Calculated properties

| crystal | space group | case | theory | result |
|---|---|---|---|---|
| half-Heusler ScPdSb | F-43m | +0.75% biaxial strain in the (110) plane | SevenNet-l3i5+D3(BJ) (machine-learned potential) | volume 20.9 Å³ per atom |
| Cd₆Se₅Te | Cm | +2.25% biaxial strain in the (010) plane | r²SCAN | volume 30.6 Å³ per atom |
| H₂FeSeO₅ | C2/c | - | HSE | magnetic moment 0.44 μB per atom |
| HfSnSiGeO8 | Imm2 | - | SevenNet-0 (machine-learned potential) | bulk modulus 218 GPa |